Calculated properties

Compound & Symmetry & System & Theory & Remark & Formation energy E$_{f}$ [eV] \\
\hline
ordered Sn$_{0.5}$Ge$_{0.5}$S$_{0.25}$Te$_{0.75}$ & No. 6 & neutral S$_{\mathrm{Te}}$ (next to 2 Ge and 1 Sn), 32-site supercell, all Δμ = 0 relative to the elemental phases & HSE06 & doubtful: it includes the strain energy of another functional's geometry & -0.17 \\
α-cristobalite beryllium fluoride & - & neutral Vac$_{\mathrm{F}}$, Be-rich limit, 48-atom supercell & PBEsol & - & 2.20 \\
Cd$_{6}$S$_{5}$Se & No. 5 & neutral Vac$_{\mathrm{Cd}}$ (site 2 of 3), 36-site supercell, all Δμ = 0 relative to the elemental phases & r2SCAN+SOC & doubtful: it includes the strain energy of another functional's geometry & 4.53 \\
Ti3GaC & Cmmm & neutral Ti vacancy (site 3 of 3), 30-atom cell, from the pure elements & HSE06 & doubtful: it includes the strain energy of another functional's geometry & 3.18 \\
platinum vanadium molybdenum selenide (PtVMoSe$_{6}$) & - & neutral Va$_{\mathrm{Se}}$ (next to 2 Mo and 1 Pt) in a sheet, 27-site supercell, all Δμ = 0 relative to the elemental phases & MS-PBEl & doubtful: it includes the strain energy of another functional's geometry & 1.37 \\
Nb$_{3}$CN$_{2}$ & No. 155 & neutral N$_{\mathrm{C}}$, 48-site supercell, all Δμ = 0 relative to the elemental phases & r2SCAN+rVV10 & - & -1.54 \\
Cs2GeAs2 & Ibam & neutral Ge vacancy, 30-atom cell, from the pure elements & WC & doubtful: it includes the strain energy of another functional's geometry & 3.56 \\
magnesium nickel oxide (MgNi$_{4}$O$_{8}$) & No. 166 & neutral Vac$_{\mathrm{Ni}}$ (site 2 of 2), 26-site supercell, all Δμ = 0 relative to the elemental phases & PBEsol & - & 4.29 \\
C14 Be$_{2}$W & No. 194 & neutral H$_{\mathrm{i}}$, Be-rich limit, 36-atom supercell & PBEsol & - & 0.47 \\
ZrNbW$_{4}$ intermetallic & No. 216 & neutral Nb$_{\mathrm{W}}$, 24-site supercell, all Δμ = 0 relative to the elemental phases & LDA & doubtful: it includes the strain energy of another functional's geometry & -0.07 \\
Zr$_{2}$TiSn intermetallic & No. 123 & neutral Vac$_{\mathrm{Ti}}$, 32-site supercell, all Δμ = 0 relative to the elemental phases & PET-OMAD-S (machine-learned potential) & - & 1.28 \\
vanadium chromium germanide (V$_{6}$CrGe) & No. 200 & neutral H$_{\mathrm{i}}$, 32-site supercell, all Δμ = 0 relative to the elemental phases & TPSS & doubtful: it includes the strain energy of another functional's geometry & -0.18 \\
scandium telluride (Sc$_{3}$Te$_{4}$) & No. 65 & neutral Vac$_{\mathrm{Sc}}$ (site 2 of 2), Sc-rich limit, 28-atom supercell & r2SCAN & - & 1.61 \\
iodine chloride & No. 8 & neutral Vac$_{\mathrm{Cl}}$ (1-fold site), I-rich limit, 32-atom supercell & r2SCAN+D3(BJ) & - & 0.31 \\
La$_{2}$Ga$_{2}$Sn intermetallic & No. 127 & neutral Vac$_{\mathrm{Ga}}$, 30-site supercell, all Δμ = 0 relative to the elemental phases & PET-OMat-S (machine-learned potential) & - & 1.09 \\
scandium iridium bismuth oxide (Sc$_{2}$IrBiO$_{8}$) & No. 65 & neutral Ir$_{\mathrm{Sc}}$, 24-site supercell, all Δμ = 0 relative to the elemental phases & r2SCAN & not the ground state & 7.68 \\
La$_{2}$OS$_{2}$ & No. 72 & neutral Vac$_{\mathrm{S}}$, 30-site supercell, all Δμ = 0 relative to the elemental phases & MACE-MPA-0 (machine-learned potential) & - & 3.65 \\
ordered Mg$_{0.5}$Cd$_{1.5}$SnO$_{3}$ & No. 6 & neutral Vac$_{\mathrm{Sn}}$ (site 1 of 2), 24-site supercell, all Δμ = 0 relative to the elemental phases & SCAN+rVV10 & doubtful: it includes the strain energy of another functional's geometry & 3.68 \\
AgGeAsO$_{5}$ & No. 15 & neutral Vac$_{\mathrm{As}}$, 32-site supercell, all Δμ = 0 relative to the elemental phases & r2SCAN+rVV10 & doubtful & 7.96 \\
CdSnAsSb & No. 24 & neutral Cd$_{\mathrm{Sb}}$, 32-site supercell, all Δμ = 0 relative to the elemental phases & HSE06 & doubtful: it includes the strain energy of another functional's geometry & 1.34 \\
NaSrRhF6 & P312 & neutral O interstitial, 27-atom cell, from the pure elements & SevenNet-l3i5 (machine-learned potential) & - & 1.25 \\
TiAuZnGa & Pmmm & neutral Ga-on-Au antisite, 32-atom cell, from the pure elements & BEEF-vdW & doubtful: it includes the strain energy of another functional's geometry & -0.47 \\
CoAg$_{3}$C$_{6}$N$_{6}$ & No. 162 & neutral Vac$_{\mathrm{Ag}}$, 32-site supercell, all Δμ = 0 relative to the elemental phases & r2SCAN+rVV10 & doubtful: it includes the strain energy of another functional's geometry & 2.24 \\
Ti3Pt4Si4 & C2/m & neutral Ti vacancy (14-fold site), 33-atom cell, from the pure elements & vdW-DF3-opt2 & doubtful: it includes the strain energy of another functional's geometry & 1.72 \\